DFT results

According to r2SCAN meta-GGA, Ge1 Pt7 (Fm-3m, #225) has a real part of the dielectric constant at a wavelength of 633 nm of -8.5 and an imaginary permittivity ε″ at 633 nm of 24.
At the r2SCAN meta-GGA level, Mg2 Pd9 Sb1 (P4/mmm, #123) shows a C11 of 177 GPa, a C12 of 135 GPa, a C13 of 136 GPa, a C33 of 175 GPa, a C44 of 71.2 GPa and a C66 of 66.3 GPa.
According to r²SCAN+U, Ni1 O4 S1 Tl1 (P2_1/m, #11) has an average net Bader charge per Tl atom of 0.71 e, an average net Bader charge per Ni atom of 0.86 e, an average net Bader charge per S atom of 4.07 e and an average net Bader charge per O atom of -1.41 e.
According to r²SCAN+U, Ga1 La2 Ni1 O6 (C2/m, #12) has a C44 of 60.9 GPa, a C55 of 85.5 GPa, a C66 of 33.6 GPa, a C15 of -28.5 GPa, a C25 of -3.1 GPa and a C35 of -12.2 GPa.